DD-PBE0 on HSE06 geometries predicts that Ga on N's site in wurtzite GaN (P63mc) (charge -1, spin 1/2, about Cs symmetry, nucleus: Ga with 4 N at 1.91 to 1.95 Å, 4.94 Å from the atom with the most spin, mean of 2 alike) has a ⁶⁹Ga quadrupole coupling constant of 6.09 MHz and a ∫(ρ↑ − ρ↓) dV over the atom's Voronoi cell of 0.006 electrons.
rev-vdW-DF2//r2SCAN+rVV10 gives atomic H adsorbed on Si(111), with one Cl on each top Si atom (coverage 0.87 per nm²) (remark: not checked against measurements; at best metastable, as a reacted form is lower in r2SCAN+rVV10; a bond of the surface opens) an E$_{slab}$+ads − E$_{slab}$ − E$_{ads}$,free of -0.65 eV and an E$_{ad}$ referenced to 0.5 H$_{2}$ of 1.78 eV.